Crystal, Space group, Method, Result
Pd8BiSe2, P-1, r2SCAN, E_f -0.20 eV per atom
Rb2K2ZnAs2, R-3m, r²SCAN+rVV10, Vzz(As) 5.96 ×10²¹ V/m²; asymmetry parameter of the electric field gradient at As 0.00; magnitude of e²qQ/h at the As site 44.8 MHz; highest nuclear quadrupole resonance frequency of arsenic 22.4 MHz
hexagonal close-packed technetium, -, r2SCAN, unscreened plasma energy of the conduction electrons 8.32 eV; smallest principal Drude plasma energy ħω_p 7.69 eV; energy of the lowest-lying plasmon 11.18 eV; Q_LSP (−ε′/ε″) at 633 nm 0.07; opaque-surface solar absorptance α_sol 29 %; visible light transmission (VLT) through a 10 nm film 10 %
Ti3Ni4Bi4, I-42m, r2SCAN, effective mass of electrons 1.10 m_e